Calculations on Ca$_{2}$C$_{3}$ in Pnnm with PET-MAD-S 1.6 (machine-learned potential) yield a Hill-averaged shear modulus G$_{H}$ of 16.59 GPa, a VRH-averaged elastic modulus E of 46.14 GPa, a maximum zone-centre vibrational frequency of the computational cell of 1699 cm⁻¹, a Voigt-Reuss-Hill Poisson ratio ν$_{VRH}$ of 0.391, a polycrystalline longitudinal sound velocity of 6.369 km/s and a polycrystalline transverse sound velocity of 2.698 km/s.

Calculations on In$_{2}$TeMoO$_{8}$ in Cmmm with MACE-MPA-0 (machine-learned potential) yield a Hill-averaged shear modulus G$_{H}$ of 70.93 GPa, a VRH-averaged elastic modulus E of 185.0 GPa, a Voigt-Reuss-Hill Poisson ratio ν$_{VRH}$ of 0.304, a polycrystalline longitudinal sound velocity of 6.355 km/s, a polycrystalline transverse sound velocity of 3.370 km/s and an elastic-constant Debye temperature T$_{D}$ of 478.4 K.